Calculated properties

theta-Al₂O₃, Si–Si defect pair (Si(Al)–Si(Al)), most stable geometry for each charge state; HSE (remark: the pair may not be bound; not checked against measurements); relaxation volume for q = +2, EF at the VBM -3.1 Å3; ΔV_rel (q = +2, EF = EC) 11.5 Å3; change in formation energy per unit tensile biaxial strain in the (001) plane for charge state +2 with the Fermi level at the valence band maximum 27 meV/%; formation energy change per unit tensile strain under [100] uniaxial stress, q = +2, EF at the valence band maximum -11 meV/%